Computed values

At the rev-vdW-DF2 level, the band of the antisymmetric C-H stretch of CH3 bonded to Ga (2 modes per cell) at the reacting site before the step AlMe2* → AlMe* + Me* (earlier: AlMe3 monomer dissociates at its bond to Me) on bare a-InGaZnO₄ (A_cell = 1.2 nm²) (remark: not checked against measurements; one small patch, and a learned potential made the glass) shows an IR band intensity per simulation cell (electric field along the surface normal) of 0.5 km/mol.